Simulation summary

| crystal | system | theory | remark | result |
|---|---|---|---|---|
| Hf on Al's site in a stack of amorphous Al2O3 between Mo(110) electrodes with 6.2 more O per nm² | 2.3 Å from the electrode's outer plane at interface 1, at a site bonded to 5 O, 8.9×10¹³ per cm² | PBEsol | one site in one model; not checked against measurements | formation energy at the electrode's Fermi level (against hcp Hf and fcc Al) -0.63 eV |
| F_i in an a-HfO2 stack with TiN(001) electrodes on both sides | site 9.1 Å from the electrode's outer plane (interface 2, in a-HfO2), 8.6×10¹³ /cm² | HSE06 | one site in one model; the defect moves or rebonds away from this site; includes a wider rearrangement of the stack; only one void was searched; not checked against measurements | formation energy at the electrode's Fermi level (against F2 molecules) -4.22 eV |
| F on O's site in a stack of amorphous HfO2 and amorphous SiO2 between TiN(001) electrodes with 1.7 more O per nm² | 5.4 Å from the electrode's outer plane at interface 1 (with the amorphous HfO2), in the amorphous HfO2, at a site bonded to 4 Hf, 8.6×10¹³ per cm² | HSE06 | one site in one model; includes another atom's leaving its site; includes a wider rearrangement of the stack; not checked against measurements | formation energy at the electrode's Fermi level (against F2 molecules and O2 molecules) -0.42 eV |